DFT results

Crystal, Method, Remark, Result
cubic spinel zinc orthosilicate, TASK, -, calculated excess of the least direct gap over the band gap in TASK 0.00 eV
Ni (001) deposited on quartz-type SiO₂ (0001), r²SCAN+rVV10, -, spacing 2.84 Å
Fe(110) on N-ended TaN(11−21) (ε-TaN structure), r²SCAN+rVV10, -, work of separation 3.38 J/m²; work of adhesion (at most twice the metal's surface energy) 3.38 J/m²; contact angle 79.1 degrees; spacing 1.43 Å
P6/mmm LaGa2(0001) on Fm-3m LiCl(100), r²SCAN+rVV10 with HSE06 band edges, this method failed a lab check: a barrier's change between two metals on one substrate, electron barrier 1.49 eV; hole barrier 6.40 eV